First-principles data

DFT-r2SCAN predicts that intermetallic Ti₃Mo₂Ir [Cmmm] has an interband imaginary permittivity ε″ at 3 eV of 19 and an interband imaginary permittivity ε″ at 5 eV of 13.

DFT-r2SCAN predicts that intermetallic Sr₂Mg₃Ag₂ [C2/m] has a bare intraband plasma frequency ħω_p of 4.55 eV, a lowest principal unscreened plasma frequency of 3.87 eV, a lowest-energy plasmon of 8.67 eV, a negative of the ratio of the real to the imaginary part of the permittivity at 633 nm of 1.1, a fraction of incident sunlight absorbed by an opaque specimen of 26 % and a visible light transmission (VLT) through a 10 nm film of 39 %.

DFT-r2SCAN predicts that ordered Zr₀.₅Ti₁.₅Ge [I4mm] has a nearest-neighbour Ti–Ti distance of 2.68 Å, a nearest-neighbour bond length d(Ti–Ge) of 2.70 Å and a nearest-neighbour bond length d(Zr–Ge) of 2.72 Å.

DFT-HSE06 predicts that cesium sodium americium fluoride (Cs₂NaAmF₆) [Fm3̄m] has a theoretical Eg (direct) of 3.65 eV.